## Al2Zn13Cs2 (P321, No. 150)
r2SCAN+rVV10 results
enthalpy of formation: 0.02 eV atom⁻¹

## Ta3SiB4 (P-6m2, No. 187)
DFT (r2SCAN) results
enthalpy of formation: -0.67 eV atom⁻¹